First-principles data

Calculations on monoclinic TiHfPbCaO6 [No. 6] (under an applied pressure of 6 GPa) with DFT-PBEsol (remark: doubtful) yield a hole mass (harmonic mean over directions) of 0.848 m_e.
With DFT (r2SCAN), we obtain for rhombohedral PbMgSe2 [No. 160] (remark: doubtful) a hole mass (harmonic mean over directions) of 0.600 m_e.
Calculations on AlTaO4 [Cmmm] with DFT-PBEsol yield a hole mass (harmonic mean over directions) of 1.643 m_e.
Calculations on SrPbHfTiO6 [I-4] (+2% biaxial strain in the (100) plane, other dimensions held) with DFT-PBE (remark: doubtful) yield a hole mass (harmonic mean over directions) of 1.477 m_e, an energy relative to the unstrained cell of 8.260 meV/atom and a mean in-plane stress, positive in tension of 4.130 GPa.
Calculations on monoclinic ordered In0.75Al0.25N [No. 6] (under biaxial strain of +3% in the (001) plane, other dimensions fixed) with LAK yield a hole mass (harmonic mean over directions) of 0.314 m_e.
With LAK, we obtain for monoclinic ordered Sn0.25Ge0.75S [No. 6] a hole mass (harmonic mean over directions) of 0.493 m_e.
With mBJ, we obtain for tetragonal HfZrGeTiO8 [No. 82] a hole mass (harmonic mean over directions) of 2.422 m_e.
Calculations on InPS4 [I-4] (at 4 GPa) with DFT-PBE yield a hole mass (harmonic mean over directions) of 0.780 m_e.